Computed values

* tetragonal TbHoZn$_{2}$As$_{2}$O$_{2}$ (P4mm): r²SCAN average Tb Bader charge 2.09 e, average Ho Bader charge 2.10 e, average Zn Bader charge 0.51 e, average As Bader charge -1.21 e, average O Bader charge -1.40 e
* Ba5Cr3O13 (P21): r2SCAN+U average Ba Bader charge 1.62 e, average Cr Bader charge 2.10 e, average O Bader charge -1.11 e
* orthorhombic YVSb$_{3}$ (Pbcm): r²SCAN average Y Bader charge 1.68 e, average V Bader charge 0.81 e, average Sb Bader charge -0.83 e
* monoclinic La$_{4}$AgSe$_{2}$S (P2/m): r2SCAN+rVV10 average Ag Bader charge -1.53 e, average La Bader charge 1.52 e, average Se Bader charge -1.49 e, average S Bader charge -1.57 e
* rhombohedral La$_{2}$ZnTiO$_{6}$ (R$\bar{3}$): r²SCAN average La Bader charge 2.15 e, average Zn Bader charge 1.37 e, average Ti Bader charge 2.31 e, average O Bader charge -1.33 e
* rhombohedral Sr$_{2}$PdZn (R3m): r2SCAN+rVV10 average Sr Bader charge 0.94 e, average Pd Bader charge -1.47 e, average Zn Bader charge -0.40 e
* hexagonal LaCo$_{6}$Si$_{4}$ (P$\bar{6}$m2): r²SCAN average La Bader charge 1.41 e, average Co Bader charge -0.29 e, average Si Bader charge 0.09 e
* Ba2Au4Ga3Al (P-4m2): r²SCAN average Ba Bader charge 1.31 e, average Au Bader charge -1.25 e, average Ga Bader charge 0.33 e, average Al Bader charge 1.40 e